According to r²SCAN+rVV10, the reaction Si-O + H2 → Si-H + H-O of one molecule with one Si-O bond in amorphous La2Si2O7 (at one 1.61 Å bond picked as typical, with the attacked Si bonded to 4 O, and the leaving O to 1 Si and 2 La at angles of 95° and 139° to the bond, at the transition state) (remark: a learned potential made the glass; other bonds change too; the attacked bond doesn't fully break) has an imaginary frequency (rest of the glass fixed) of 267 cm⁻¹, a distance between the attacked Si and the leaving O of 1.69 Å, a distance between the attacked Si and the attacking H of the molecule of 1.99 Å, a distance between the attacking H of the molecule and the transferred H of 1.46 Å and an O···H distance (leaving atom to transferred atom) of 1.02 Å.
According to r²SCAN+rVV10, the reaction In-O + H2 → In-H + H-O of one molecule with one In-O bond in amorphous In2O3 network (transition state, at a typical 2.24 Å In–O bond, attacked In bonded to 6 O, leaving O to 4 In at 97°, 99° and 111° to the bond) (remark: a learned potential made the glass; reducing the cations instead may be far more favourable) has an imaginary frequency (rest of the glass fixed) of 249 cm⁻¹, a distance between the attacked In and the leaving O of 3.21 Å, a distance between the attacked In and the attacking H of the molecule of 2.06 Å, a distance between the attacking H of the molecule and the transferred H of 0.82 Å and an O···H distance (leaving atom to transferred atom) of 1.51 Å.
At the r²SCAN+rVV10 level, the reaction Si-O + H2 → Si-H + H-O of one molecule with one Si-O bond in SiOₓ glass (x = 1.5, simulated as Si44O66) (one 1.6 Å bond taken as typical, in a 156° Si–O–Si linkage with 4 O on the attacked Si and 2 Si on the leaving-group O, on reaching the transition state) (remark: the glass is a bond-switching model; the attacked bond doesn't fully break; a higher saddle may lie on the way) shows an imaginary frequency (rest of the glass fixed) of 936 cm⁻¹, a distance between the attacked Si and the leaving O of 1.80 Å, a distance between the attacked Si and the attacking H of the molecule of 1.62 Å, a distance between the attacking H of the molecule and the transferred H of 1.21 Å and an O···H distance (leaving atom to transferred atom) of 1.10 Å.
According to r²SCAN+rVV10, the reaction S-S + NH3 → S-NH2 + H-S of one molecule with one S-S bond in amorphous GeS2 network (at one 2.02 Å bond picked as typical, with the attacked S bonded to 1 S and 1 Ge, and the leaving S to 1 S and 1 Ge at an angle of 105° to the bond, at the transition state) (remark: a learned potential made the glass; the highest of 2 saddles) has an imaginary frequency (rest of the glass fixed) of 1045 cm⁻¹, a d(S_attacked–S_leaving) of 2.08 Å, a S–N_mol distance at the attacked S of 1.81 Å, a distance between the N of the molecule and the transferred H of 1.58 Å and a S···H distance (leaving atom to transferred atom) of 1.50 Å.
According to r²SCAN+rVV10, the reaction Hf-O + H2 → Hf-H + H-O of one molecule with one Hf-O bond in amorphous Hf2Si2O5N2 network (at one 2.33 Å bond picked as typical, with the attacked Hf bonded to 5 O and 2 N, and the leaving O to 1 Si and 2 Hf at angles of 87° and 108° to the bond, at the transition state) (remark: a learned potential made the glass; the attacked bond doesn't fully break) has an imaginary frequency (rest of the glass fixed) of 581 cm⁻¹, a distance between the attacked Hf and the leaving O of 2.65 Å, a distance between the attacked Hf and the attacking H of the molecule of 2.00 Å, a distance between the attacking H of the molecule and the transferred H of 1.26 Å and an O···H distance (leaving atom to transferred atom) of 1.08 Å.
At the r²SCAN+rVV10 level, the reaction Ga-O + NH3 → Ga-NH2 + H-O of one molecule with one Ga-O bond in amorphous InGaZnO4 network (at one 1.85 Å bond picked for a low product, with the attacked Ga bonded to 5 O, and the leaving O to 1 Ga and 2 In at angles of 97° and 150° to the bond, at the transition state) (remark: a learned potential made the glass; other bonds change too; the attacked bond doesn't fully break) shows an imaginary frequency (rest of the glass fixed) of 1334 cm⁻¹, a distance between the attacked Ga and the leaving O of 1.94 Å, a Ga–N_mol distance at the attacked Ga of 2.05 Å, a distance between the N of the molecule and the transferred H of 1.31 Å and an O···H distance (leaving atom to transferred atom) of 1.27 Å.
According to r²SCAN+rVV10, the reaction Si-O + H2 → Si-H + H-O of one molecule with one Si-O bond in amorphous ZrSiO4 network (transition state, 1.65 Å bond chosen as representative, attacked SiO_4 site, leaving O bound to 1 Si and 2 Zr at 98° and 139° to the reacting bond) (remark: a learned potential made the glass; the attacked bond doesn't fully break) has an imaginary frequency (rest of the glass fixed) of 1040 cm⁻¹, a distance between the attacked Si and the leaving O of 1.94 Å, a distance between the attacked Si and the attacking H of the molecule of 1.63 Å, a distance between the attacking H of the molecule and the transferred H of 1.02 Å and an O···H distance (leaving atom to transferred atom) of 1.21 Å.
According to r²SCAN+rVV10, the reaction Al-O + NH3 → Al-NH2 + H-O of one molecule with one Al-O bond in amorphous Al2SiO5 network (at the saddle point for breaking one 1.7 Å bond between the attacked Al (bonded to 4 O) and the leaving O (bonded to 2 Al, bond angle 126°), selected for its low transition state) (remark: a learned potential made the glass; other bonds change too; the attacked bond doesn't fully break) has an imaginary frequency (rest of the glass fixed) of 694 cm⁻¹, a distance between the attacked Al and the leaving O of 1.79 Å, an Al–N_mol distance at the attacked Al of 2.48 Å, a distance between the N of the molecule and the transferred H of 1.40 Å and an O···H distance (leaving atom to transferred atom) of 1.12 Å.
At the r²SCAN+rVV10 level, the reaction Si-O + NH3 → Si-NH2 + H-O of one molecule with one Si-O bond in amorphous HfSiO4 network (one 1.62 Å bond taken as typical, in a 133° Si–O–Si linkage with 4 O on the attacked Si and 2 Si on the leaving-group O, on reaching the transition state) (remark: a learned potential made the glass; other bonds change too; a higher saddle may lie on the way; the search may have missed a lower form) shows an imaginary frequency (rest of the glass fixed) of 677 cm⁻¹, a distance between the attacked Si and the leaving O of 3.46 Å, a Si–N_mol distance at the attacked Si of 1.76 Å, a distance between the N of the molecule and the transferred H of 1.42 Å and an O···H distance (leaving atom to transferred atom) of 1.13 Å.
At the r²SCAN+rVV10 level, the reaction Si-H + NH3 → Si-NH2 + H2 of one molecule with one Si-H bond in silicon-rich hydrogenated amorphous silicon nitride (SiN:H) with 13% H (modelled as Si52N56H16) (at one 1.49 Å bond picked for a low transition state, with the attacked Si bonded to 2 H and 2 N, and the leaving H to 1 Si, at the transition state) (remark: the glass is a bond-switching model; other bonds change too) shows an imaginary frequency (rest of the glass fixed) of 518 cm⁻¹, a distance between the attacked Si and the leaving H of 2.79 Å, a Si–N_mol distance at the attacked Si of 1.76 Å, a distance between the N of the molecule and the transferred H of 1.32 Å and an interatomic distance from the departing H to the transferring H of 0.95 Å.
According to r²SCAN+rVV10, the reaction Si-C + HBr → Si-Br + H-C of one molecule with one Si-C bond in amorphous hydrogenated silicon carbide (a-SiC:H) containing 42 at.% hydrogen (Si40C44H60 model) (at one 1.88 Å bond picked as typical, with the attacked Si bonded to 3 C and 1 Si, and the leaving C to 2 H and 2 Si at angles of 101°, 113° and 116° to the bond, at the transition state) (remark: the glass is a bond-switching model; other bonds change too; a higher saddle may lie on the way) has an imaginary frequency (rest of the glass fixed) of 329 cm⁻¹, a distance between the attacked Si and the leaving C of 1.98 Å, a Si–Br_mol distance at the attacked Si of 3.61 Å, a distance between the Br of the molecule and the transferred H of 1.68 Å and a C···H distance (leaving atom to transferred atom) of 1.37 Å.
At the r²SCAN+rVV10 level, the reaction Ga-O + HF → Ga-F + H-O of one molecule with one Ga-O bond in amorphous Ga2O3 network (at the saddle point of the reaction at a single typical 1.84 Å bond, target Ga 5-fold coordinated by O, leaving O 3-fold by Ga at 99° and 129° to the bond) (remark: a learned potential made the glass; other bonds change too; the attacked bond doesn't fully break) shows an imaginary frequency (rest of the glass fixed) of 114 cm⁻¹, a distance between the attacked Ga and the leaving O of 1.99 Å, a Ga–F_mol distance at the attacked Ga of 2.19 Å, a distance between the F of the molecule and the transferred H of 1.38 Å and an O···H distance (leaving atom to transferred atom) of 1.07 Å.